DFT results

When [Zn(C2H4NO2)2(H2O)2] in aqueous solution (octahedral, singlet, ligand bound by 2 amine N and 2 carboxyl O; ligand, in any protonation state: glycinate) is calculated with B3LYP-D4/C-PCM with no outer waters, the zinc–amine nitrogen bond length is 2.113 Å, the bond distance between the zinc centre and the carboxyl O donor atom is 2.122 Å and the Zn–OH2 bond length is 2.236 Å.
When [Zn(C3H10N2)(H2O)4]2+ (solvent: water) (octahedral, singlet, ligand bound by 2 amine N; ligand, in any protonation state: 1,3-diaminopropane) is calculated with B3LYP-D4/C-PCM with no outer waters, the zinc–amine nitrogen bond length is 2.104 Å, the shortest Zn–OH2 bond length is 2.188 Å and the maximum Zn–O(water) bond length is 2.208 Å.